DFT results

When BaSrMgAsP in Cmc21 is calculated with r2SCAN+rVV10 shifted to the HSE06 gap, the refractive index at 589 nm (along a) is 3.36, the refractive index at 589 nm (along b) is 3.38 and the refractive index at 589 nm (along c) is 3.59.
We ran r2SCAN on In2IrSc in Cmcm, orthorhombic and found that its states at the Fermi level is 0.48 per eV per atom.